WC run on Pt3Cd (Pm-3m), +1.6% biaxial strain in the (001) plane finished: density of states within about 0.2 eV of the Fermi level = 0.931 states/eV per atom, mean Fermi velocity = 4.246 10⁵ m/s